DFT results

Crystal  System  Method  Remark  Mean bond length ⟨r⟩ of the stretching bonds [Å]
otherwise H-covered Si(001)-2×1  band of the antisymmetric Si-Cl stretch of Cl bonded to Si (one mode per cell) at the reacting site after the step SiCl2(g) → SiCl2* (at the two atoms of one dimer (bare Ge and bare Ge)), 2.4 nm² cell  rev-vdW-DF2  the product may have lower forms  2.069
α-quartz SiO2(0001) with 9.7 geminal silanols per nm²  band of the Si-O stretch of OH bonded to Si (mixed with the motion of the slab's own bonds; the lower in wavenumber of 2 such; one mode per cell), 1.4 nm² cell  rev-vdW-DF2  -  1.650